crystal & symmetry & case & functional & calculated band gap [eV] \\
\hline
SrNiSi3 & I4mm & (100) surface, 8.3 Å film & HSE06 & 0.00 \\